With r2SCAN+rVV10, we obtain for a (001)-oriented MoHf2O6 surface (P2_1/c, #14) a WF of 4.87 eV.